Calculated properties

trigonal MoN4Ru2V in P3m1 by MACE-MPA-0 (machine-learned potential) (remark: without LO-TO splitting) => highest zone-center phonon 507 cm-1
cubic antiperovskite Ca3GeO in Pm-3m by r2SCAN => shear modulus (Hill average) 55.56 GPa, Young's modulus (Hill average) 129.5 GPa, elastic constant C11 140.4 GPa, elastic constant C12 26.67 GPa, elastic constant C44 54.69 GPa